gas-phase ion-pair formation e⁻ + SiCpH2 → SiCpH⁺ + H⁻ + e⁻
functional: B2GP-PLYP-D3(BJ)//ωB97X-D3(BJ)
remark: not checked against measurements
thermochemical threshold at 0 K: 9.07 eV

Y2Zn17 in R-3m, cell and coordinates from the r²SCAN meta-GGA
functional: GGA-PBEsol
ρ₀λ product along a (constant mean free path approximation): 19.8 ×10⁻¹⁶ Ω m²
c-axis ρ₀λ figure of merit in the constant-mean-free-path approximation: 18.8 ×10⁻¹⁶ Ω m²
ρ×λ figure of merit (constant mean free path, from the isotropic average of the conductivity tensor): 19.5 ×10⁻¹⁶ Ω m²